Relaxed structures from a DFT study of these cases:
- tetrakis(tert-butoxo)hafnium adsorbed on amorphous Al2O3 with 7.2 F per nm²
- the reaction Hf(OtBu)4 → Hf(OtBu)3* + OtBu* (Hf(OtBu)4 = tetrakis(tert-butoxo)hafnium) on amorphous Al2O3 with 7.2 F per nm²

They can include metastable forms and reference structures, such as a clean host or a free molecule. Learned potentials proposed many of the starting structures, and made any amorphous part.

A slab (Al72F16H12O106), relaxed in r2SCAN+rVV10 with the first 104 atoms held:
206
Lattice="14.9465 0 0 -0.4733 14.8365 0 0 0 35" pbc="T T F"
H 10.179 3.767 6
H 2.469 11.185 6
H 1.038 0.044 6.198
H 8.275 7.462 6.198
H 3.041 3.541 6.731
H 10.277 10.959 6.731
O 0.355 0.411 6.761
O 10.582 3.503 6.828
O 7.592 7.829 6.761
O 2.872 10.921 6.828
H 12.92 3.476 7.071
H 5.21 10.894 7.071
O 3.419 3.941 7.52
O 10.655 11.36 7.52
H 5.532 0.909 7.611
H 12.769 8.327 7.611
O 12.959 4.206 7.703
H 6.51 6.627 7.696
O 5.249 11.624 7.703
H 13.746 14.045 7.696
O 0.908 3.279 7.923
O 9.609 5.759 7.856
O 8.144 10.697 7.923
O 1.899 13.177 7.856
O 2.869 1.349 8.008
O 5.553 1.782 8.013
O 10.106 8.767 8.008
O 12.79 9.2 8.013
O 9.796 0.95 8.106
Al 0.861 1.464 8.097
Al 9.611 2.621 8.104
O 7.967 3.343 8.13
Al 11.228 4.802 8.081
O 2.086 8.368 8.106
Al 8.097 8.882 8.097
Al 1.901 10.039 8.104
O 0.257 10.761 8.13
Al 3.518 12.22 8.081
O 6.422 5.827 8.281
O 13.659 13.245 8.281
Al 8.092 5.105 8.485
Al 0.382 12.523 8.485
Al 4.02 2.601 8.626
O 11.853 6.381 8.639
Al 11.257 10.019 8.626
O 4.143 13.8 8.639
O 14.058 1.818 8.656
O 6.348 9.236 8.656
Al 2.06 4.405 8.78
Al 10.14 7.227 8.85
Al 9.296 11.824 8.78
Al 2.43 14.646 8.85
Al 14.329 3.702 8.858
Al 6.62 11.12 8.858
O 3.364 5.818 9.201
O 10.6 13.236 9.201
Al 6.812 2.434 9.336
O 10.482 3.667 9.326
Al 14.048 9.853 9.336
O 2.772 11.086 9.326
Al 10.332 0.011 9.432
O 1.192 0.202 9.424
Al 2.622 7.429 9.432
O 8.428 7.62 9.424
O 5.396 3.583 9.509
O 0.506 5.039 9.528
Al 5.085 5.312 9.5
O 12.633 11.001 9.509
O 7.743 12.458 9.528
Al 12.322 12.73 9.5
O 2.82 3.28 9.972
O 10.057 10.698 9.972
Al 12.64 7.015 10.114
Al 4.93 14.433 10.114
O 6.635 0.832 10.174
Al 13.199 1.684 10.16
O 8.344 5.219 10.245
O 13.872 8.251 10.174
Al 5.489 9.102 10.16
O 0.634 12.638 10.245
O 11.574 0.961 10.329
O 3.864 8.38 10.329
O 13.266 3.426 10.36
O 5.556 10.844 10.36
O 3.74 0.205 10.503
O 10.977 7.623 10.503
O 8.234 2.634 10.619
O 0.524 10.052 10.619
Al 7.493 6.852 10.739
O 1.411 7.275 10.674
Al -0.216 14.27 10.739
O 8.648 14.694 10.674
Al 9.451 3.925 10.782
Al 1.741 11.344 10.782
O 5.783 6.028 10.955
O 13.02 13.446 10.955
O 13.334 5.786 11.122
O 5.624 13.205 11.122
Al 0.322 5.853 11.183
Al 7.559 13.271 11.183
O 14.385 0.993 11.252
O 6.675 8.411 11.252
Al 7.978 1.094 11.604
Al 0.268 8.512 11.604
Al 2.611 3.545 11.678
Al 12.507 4.34 11.694
Al 9.87 10.989 11.67
Al 4.816 11.752 11.677
O 10.738 4.412 11.887
O 3.042 11.816 11.882
Al 2.868 0.29 12.041
Al 3.335 8.356 12.04
Al 11.041 0.917 12.051
Al 10.083 7.734 12.056
O 1.088 4.427 12.192
O 8.328 11.858 12.204
O 0.818 14.315 12.229
O 8.476 6.941 12.269
O 9.544 1.703 12.529
O 2.716 1.979 12.469
O 1.853 9.152 12.51
O 9.87 9.44 12.523
O -0.005 7.123 12.646
O 11.232 11.641 12.607
O 12.34 1.97 12.687
O 3.933 4.244 12.662
Al 5.121 5.658 12.656
O 4.677 9.406 12.678
Al 12.416 13.075 12.687
O 7.211 14.531 12.65
Al 13.978 1.223 12.912
Al 6.311 8.616 12.91
O 3.656 6.88 12.958
O 10.93 14.281 12.99
O 3.465 14.192 13.093
O 6.588 4.682 13.247
O 11.062 6.839 13.158
O 5.349 1.878 13.29
O 13.861 12.126 13.356
O 12.723 4.517 13.482
O 6.113 7.022 13.536
O 12.502 9.233 13.451
O 5.002 11.934 13.498
O 13.426 14.465 13.574
Al 7.694 6.077 13.71
Al 3.133 12.406 13.685
Al 0.058 13.619 13.748
F 9.069 4.934 13.819
Al 10.849 5.068 13.809
O 14.411 2.547 13.945
Al 3.694 2.787 13.938
Al 0.688 3.853 13.944
Al 10.983 10.155 13.866
Al 7.959 11.299 13.936
F 1.368 12.364 13.879
Al 6.356 3.132 14.019
O 6.768 9.916 14.019
Al 13.565 10.525 14.07
Al 4.841 0.418 14.212
Al 1.707 9.572 14.25
Al 9.422 2.174 14.257
Al 12.518 2.852 14.369
Al 0.219 7.094 14.389
Al 4.797 10.238 14.351
Al 7.455 14.469 14.39
O 7.761 2.351 14.549
O 10.76 3.255 14.528
O 0.052 9.738 14.499
O 3.058 10.644 14.476
Al 11.893 7.623 14.567
O 2.067 3.107 14.69
O 0.113 5.308 14.747
Al 3.453 7.167 14.706
Al 10.691 14.599 14.738
O 9.454 10.883 14.751
O 7.283 12.695 14.776
O 9.507 0.394 14.862
O 1.83 7.83 14.864
O 0.965 14.553 15.028
O 5.778 14.572 15.023
O 3.649 1.323 15.076
F 4.997 3.578 15.052
Al 13.249 5.408 15.118
O 13.573 7.22 15.106
F 12.199 11.041 15.081
Al 5.448 12.803 15.105
F 12.159 1.167 15.169
F 4.491 8.576 15.156
O 11.543 5.883 15.294
O 8.053 6.716 15.289
O 10.786 8.824 15.268
O 3.627 13.146 15.354
F 3.926 5.891 15.61
Al 1.959 1.428 15.654
F 11.068 13.328 15.692
F 13.098 3.765 15.843
F 5.348 11.166 15.851
Al 2.086 13.64 16.136
Al 9.83 9.921 16.191
Al 7.312 7.753 16.315
F 8.256 9.158 16.643
F 0.78 1.936 16.704
F 1.348 12.309 16.775
F 2.723 0.179 17.135
F 6.05 7.742 17.337
F 10.251 10.546 17.641

A slab (Al72C16F16H48HfO110), relaxed in r2SCAN+rVV10 with the first 104 atoms held:
263
Lattice="14.9465 0 0 -0.4733 14.8365 0 0 0 35" pbc="T T F"
H 10.179 3.767 6
H 2.469 11.185 6
H 1.038 0.044 6.198
H 8.275 7.462 6.198
H 3.041 3.541 6.731
H 10.277 10.959 6.731
O 0.355 0.411 6.761
O 10.582 3.503 6.828
O 7.592 7.829 6.761
O 2.872 10.921 6.828
H 12.92 3.476 7.071
H 5.21 10.894 7.071
O 3.419 3.941 7.52
O 10.655 11.36 7.52
H 5.532 0.909 7.611
H 12.769 8.327 7.611
O 12.959 4.206 7.703
H 6.51 6.627 7.696
O 5.249 11.624 7.703
H 13.746 14.045 7.696
O 0.908 3.279 7.923
O 9.609 5.759 7.856
O 8.144 10.697 7.923
O 1.899 13.177 7.856
O 2.869 1.349 8.008
O 5.553 1.782 8.013
O 10.106 8.767 8.008
O 12.79 9.2 8.013
O 9.796 0.95 8.106
Al 0.861 1.464 8.097
Al 9.611 2.621 8.104
O 7.967 3.343 8.13
Al 11.228 4.802 8.081
O 2.086 8.368 8.106
Al 8.097 8.882 8.097
Al 1.901 10.039 8.104
O 0.257 10.761 8.13
Al 3.518 12.22 8.081
O 6.422 5.827 8.281
O 13.659 13.245 8.281
Al 8.092 5.105 8.485
Al 0.382 12.523 8.485
Al 4.02 2.601 8.626
O 11.853 6.381 8.639
Al 11.257 10.019 8.626
O 4.143 13.8 8.639
O 14.058 1.818 8.656
O 6.348 9.236 8.656
Al 2.06 4.405 8.78
Al 10.14 7.227 8.85
Al 9.296 11.824 8.78
Al 2.43 14.646 8.85
Al 14.329 3.702 8.858
Al 6.62 11.12 8.858
O 3.364 5.818 9.201
O 10.6 13.236 9.201
Al 6.812 2.434 9.336
O 10.482 3.667 9.326
Al 14.048 9.853 9.336
O 2.772 11.086 9.326
Al 10.332 0.011 9.432
O 1.192 0.202 9.424
Al 2.622 7.429 9.432
O 8.428 7.62 9.424
O 5.396 3.583 9.509
O 0.506 5.039 9.528
Al 5.085 5.312 9.5
O 12.633 11.001 9.509
O 7.743 12.458 9.528
Al 12.322 12.73 9.5
O 2.82 3.28 9.972
O 10.057 10.698 9.972
Al 12.64 7.015 10.114
Al 4.93 14.433 10.114
O 6.635 0.832 10.174
Al 13.199 1.684 10.16
O 8.344 5.219 10.245
O 13.872 8.251 10.174
Al 5.489 9.102 10.16
O 0.634 12.638 10.245
O 11.574 0.961 10.329
O 3.864 8.38 10.329
O 13.266 3.426 10.36
O 5.556 10.844 10.36
O 3.74 0.205 10.503
O 10.977 7.623 10.503
O 8.234 2.634 10.619
O 0.524 10.052 10.619
Al 7.493 6.852 10.739
O 1.411 7.275 10.674
Al -0.216 14.27 10.739
O 8.648 14.694 10.674
Al 9.451 3.925 10.782
Al 1.741 11.344 10.782
O 5.783 6.028 10.955
O 13.02 13.446 10.955
O 13.334 5.786 11.122
O 5.624 13.205 11.122
Al 0.322 5.853 11.183
Al 7.559 13.271 11.183
O 14.385 0.993 11.252
O 6.675 8.411 11.252
Al 7.978 1.094 11.604
Al 0.268 8.512 11.604
Al 2.626 3.57 11.685
Al 12.502 4.336 11.68
Al 9.867 10.989 11.664
Al 4.812 11.747 11.68
O 10.727 4.454 11.86
O 3.035 11.837 11.876
Al 2.876 0.312 12.041
Al 11.029 0.928 12.048
Al 3.338 8.366 12.04
Al 10.122 7.717 12.079
O 1.102 4.458 12.209
O 8.331 11.861 12.197
O 0.825 14.341 12.223
O 8.516 6.938 12.279
O 9.523 1.709 12.538
O 2.756 2.002 12.471
O 1.843 9.138 12.523
O 9.928 9.436 12.513
O -0.047 7.135 12.646
O 4.674 9.434 12.644
O 11.227 11.668 12.596
O 12.333 1.973 12.657
O 3.964 4.262 12.671
Al 5.164 5.678 12.68
Al 12.413 13.108 12.676
O 7.212 14.532 12.655
Al 13.961 1.236 12.902
Al 6.305 8.637 12.918
O 3.7 6.888 12.951
O 10.917 14.288 12.982
O 3.47 14.223 13.1
O 11.115 6.849 13.247
O 5.401 1.904 13.323
O 6.636 4.715 13.291
O 13.875 12.173 13.318
O 12.681 4.498 13.436
O 12.559 9.318 13.403
O 4.982 11.958 13.498
O 6.209 7.05 13.604
O 13.42 14.484 13.572
Al 7.771 6.101 13.749
Al 3.121 12.429 13.681
Al 0.062 13.666 13.74
F 9.15 4.955 13.829
Al 10.956 5.029 13.782
O 14.416 2.549 13.927
Al 3.705 2.821 13.943
Al 10.991 10.242 13.854
Al 7.939 11.298 13.926
F 1.361 12.422 13.893
Al 0.644 3.886 13.961
O 6.736 9.966 13.975
Al 6.383 3.166 14.066
Al 13.606 10.613 14.072
Al 4.852 0.442 14.223
Al 9.418 2.173 14.268
Al 12.547 2.905 14.333
Al 1.689 9.562 14.266
Al 4.762 10.249 14.339
Al 0.13 7.004 14.387
Al 12.041 7.845 14.403
O 3.02 10.685 14.447
Al 7.459 14.433 14.391
O 10.765 3.233 14.517
O 0.062 9.843 14.573
O 7.8 2.471 14.672
O 2.054 3.131 14.674
Al 3.353 7.137 14.683
O 9.439 10.866 14.717
Al 10.691 14.612 14.729
O 0.045 5.287 14.815
O 1.729 7.789 14.835
O 7.272 12.683 14.785
O 9.494 0.392 14.858
F 4.264 8.609 15.028
F 12.211 11.099 15.05
O 0.963 14.602 15.027
O 5.787 14.578 15.029
F 12.192 1.154 15.107
O 3.661 1.363 15.08
F 5.005 3.619 15.073
O 13.487 7.218 15.128
Al 5.431 12.806 15.107
O 10.846 8.865 15.21
O 8.314 6.604 15.419
O 3.619 13.174 15.357
O 11.393 5.695 15.528
Al 1.96 1.467 15.63
F 3.833 5.869 15.6
F 11.05 13.348 15.701
Al 13.334 5.496 15.849
F 5.31 11.17 15.845
F 13.074 3.681 15.851
Al 2.081 13.675 16.133
Al 9.796 9.871 16.154
Al 7.415 7.52 16.608
F 5.855 8.006 16.612
F 8.297 9.058 16.61
F 0.806 1.961 16.723
H 10.807 2.082 16.684
F 1.326 12.365 16.799
H 1.177 4.356 16.906
Hf 9.855 5.853 16.881
F 2.74 0.203 17.14
H 1.494 6.092 17.121
H 8.358 2.194 17.326
H 5.405 5.548 17.482
O 13.797 5.741 17.482
F 10.188 10.742 17.488
C 1.221 5.165 17.631
C 11.089 2.142 17.73
H 12.06 2.631 17.789
H 6.561 4.247 17.835
O 10.555 7.342 17.83
O 9.922 4.225 17.854
O 7.882 6.523 17.953
H 11.176 1.132 18.134
H 13.044 8.01 18.155
H 12.079 9.512 18.195
H 14.349 3.234 18.286
H 2.016 4.931 18.344
C 5.985 5.066 18.272
C 8.684 2.226 18.369
C -0.105 5.338 18.368
C 10.034 2.928 18.48
H 8.771 1.202 18.736
C 12.356 8.613 18.747
H 5.506 7.711 18.776
H 0.326 7.38 18.932
H 7.915 2.729 18.955
C 14.455 4.019 19.034
H 5.277 4.639 18.985
C 6.914 6.054 18.964
C 11.12 7.795 19.088
H 12.149 5.924 19.323
H 9.811 9.517 19.257
C 0.082 6.433 19.418
C 6.147 7.247 19.523
H 13.515 4.134 19.578
H 0.277 3.703 19.744
H 8.352 4.637 19.669
H 12.864 8.923 19.663
C 10.072 8.623 19.818
C 10.471 3.083 19.932
C 11.466 6.554 19.894
H 6.838 7.993 19.921
H 11.42 3.614 19.984
H 14.129 6.576 20.013
H 9.176 8.027 19.991
C 7.697 5.396 20.079
H 10.561 5.989 20.121
H 0.9 6.169 20.093
H 5.514 6.907 20.345
H 10.612 2.091 20.365
H 9.74 3.613 20.541
H 8.302 6.127 20.617
H 7.014 4.928 20.789
H 11.942 6.83 20.837
H 10.469 8.934 20.787

A slab (Al72F16H12O106), relaxed in r2SCAN+rVV10 with the first 104 atoms held:
206
Lattice="14.9465 0 0 -0.4733 14.8365 0 0 0 35" pbc="T T F"
H 10.179 3.767 6
H 2.469 11.185 6
H 1.038 0.044 6.198
H 8.275 7.462 6.198
H 3.041 3.541 6.731
H 10.277 10.959 6.731
O 0.355 0.411 6.761
O 10.582 3.503 6.828
O 7.592 7.829 6.761
O 2.872 10.921 6.828
H 12.92 3.476 7.071
H 5.21 10.894 7.071
O 3.419 3.941 7.52
O 10.655 11.36 7.52
H 5.532 0.909 7.611
H 12.769 8.327 7.611
O 12.959 4.206 7.703
H 6.51 6.627 7.696
O 5.249 11.624 7.703
H 13.746 14.045 7.696
O 0.908 3.279 7.923
O 9.609 5.759 7.856
O 8.144 10.697 7.923
O 1.899 13.177 7.856
O 2.869 1.349 8.008
O 5.553 1.782 8.013
O 10.106 8.767 8.008
O 12.79 9.2 8.013
O 9.796 0.95 8.106
Al 0.861 1.464 8.097
Al 9.611 2.621 8.104
O 7.967 3.343 8.13
Al 11.228 4.802 8.081
O 2.086 8.368 8.106
Al 8.097 8.882 8.097
Al 1.901 10.039 8.104
O 0.257 10.761 8.13
Al 3.518 12.22 8.081
O 6.422 5.827 8.281
O 13.659 13.245 8.281
Al 8.092 5.105 8.485
Al 0.382 12.523 8.485
Al 4.02 2.601 8.626
O 11.853 6.381 8.639
Al 11.257 10.019 8.626
O 4.143 13.8 8.639
O 14.058 1.818 8.656
O 6.348 9.236 8.656
Al 2.06 4.405 8.78
Al 10.14 7.227 8.85
Al 9.296 11.824 8.78
Al 2.43 14.646 8.85
Al 14.329 3.702 8.858
Al 6.62 11.12 8.858
O 3.364 5.818 9.201
O 10.6 13.236 9.201
Al 6.812 2.434 9.336
O 10.482 3.667 9.326
Al 14.048 9.853 9.336
O 2.772 11.086 9.326
Al 10.332 0.011 9.432
O 1.192 0.202 9.424
Al 2.622 7.429 9.432
O 8.428 7.62 9.424
O 5.396 3.583 9.509
O 0.506 5.039 9.528
Al 5.085 5.312 9.5
O 12.633 11.001 9.509
O 7.743 12.458 9.528
Al 12.322 12.73 9.5
O 2.82 3.28 9.972
O 10.057 10.698 9.972
Al 12.64 7.015 10.114
Al 4.93 14.433 10.114
O 6.635 0.832 10.174
Al 13.199 1.684 10.16
O 8.344 5.219 10.245
O 13.872 8.251 10.174
Al 5.489 9.102 10.16
O 0.634 12.638 10.245
O 11.574 0.961 10.329
O 3.864 8.38 10.329
O 13.266 3.426 10.36
O 5.556 10.844 10.36
O 3.74 0.205 10.503
O 10.977 7.623 10.503
O 8.234 2.634 10.619
O 0.524 10.052 10.619
Al 7.493 6.852 10.739
O 1.411 7.275 10.674
Al -0.216 14.27 10.739
O 8.648 14.694 10.674
Al 9.451 3.925 10.782
Al 1.741 11.344 10.782
O 5.783 6.028 10.955
O 13.02 13.446 10.955
O 13.334 5.786 11.122
O 5.624 13.205 11.122
Al 0.322 5.853 11.183
Al 7.559 13.271 11.183
O 14.385 0.993 11.252
O 6.675 8.411 11.252
Al 7.978 1.094 11.604
Al 0.268 8.512 11.604
Al 2.641 3.558 11.679
Al 12.495 4.343 11.697
Al 9.889 10.966 11.69
Al 4.809 11.748 11.681
O 10.708 4.414 11.92
O 3.035 11.836 11.879
Al 2.872 0.303 12.043
Al 11.036 0.921 12.047
Al 10.124 7.72 12.045
Al 3.306 8.363 12.035
O 1.111 4.429 12.189
O 8.514 6.941 12.248
O 8.336 11.854 12.198
O 0.817 14.333 12.23
O 9.541 1.704 12.534
O 2.752 1.994 12.468
O 1.824 9.157 12.527
O 9.936 9.409 12.515
O 0.003 7.112 12.643
O 4.632 9.441 12.646
O 12.337 1.972 12.686
O 3.975 4.256 12.657
Al 5.148 5.678 12.667
O 11.207 11.644 12.68
Al 12.412 13.077 12.7
O 7.214 14.532 12.651
Al 13.977 1.224 12.909
O 3.666 6.894 12.949
Al 6.245 8.647 12.899
O 10.927 14.287 12.984
O 11.131 6.812 13.111
O 3.478 14.219 13.094
O 5.398 1.915 13.295
O 6.662 4.759 13.309
O 13.854 12.143 13.373
O 12.74 4.509 13.477
O 6.111 7.051 13.537
O 12.556 9.245 13.471
O 4.991 11.965 13.498
O 13.42 14.474 13.583
Al 7.727 6.246 13.726
Al 3.132 12.431 13.686
Al 10.866 5.084 13.837
Al 0.061 13.641 13.756
O 14.42 2.541 13.938
Al 3.728 2.808 13.942
Al 0.709 3.83 13.93
Al 7.893 11.301 13.904
F 1.368 12.397 13.88
Al 6.394 3.184 14.034
O 6.686 9.97 13.961
Al 11.001 10.15 13.957
F 9.089 5.182 14.135
Al 13.585 10.551 14.113
Al 4.87 0.448 14.2
Al 9.432 2.175 14.267
Al 1.706 9.589 14.274
Al 12.519 2.858 14.361
Al 0.277 7.04 14.379
Al 4.783 10.26 14.358
Al 7.463 14.466 14.388
O 10.754 3.281 14.514
Al 12.008 7.612 14.485
O 3.049 10.677 14.471
O 7.79 2.405 14.577
O 0.081 9.832 14.598
O 2.095 3.114 14.682
O 0.144 5.273 14.748
Al 3.47 7.181 14.703
O 9.245 10.542 14.711
Al 10.686 14.601 14.729
O 7.294 12.704 14.773
O 9.508 0.4 14.863
O 1.838 7.83 14.857
O 0.976 14.582 15.026
O 5.791 14.586 15.023
O 3.683 1.346 15.073
F 5.023 3.612 15.054
Al 13.288 5.394 15.129
O 13.644 7.207 15.098
O 8.157 7.442 15.098
F 4.445 8.609 15.116
F 12.182 11.023 15.111
Al 5.442 12.821 15.111
F 12.141 1.174 15.168
O 10.818 8.706 15.18
O 11.601 5.9 15.283
Al 9.148 8.911 15.417
O 3.627 13.17 15.359
F 3.895 5.863 15.568
Al 1.99 1.449 15.659
F 11.027 13.297 15.653
F 13.105 3.75 15.84
F 5.341 11.194 15.854
Al 2.093 13.669 16.139
F 0.795 1.972 16.688
Al 7.553 7.295 16.788
F 1.345 12.36 16.808
F 5.99 7.715 17.042
F 2.73 0.226 17.122
F 8.523 8.809 17.073
F 8.152 5.976 17.549
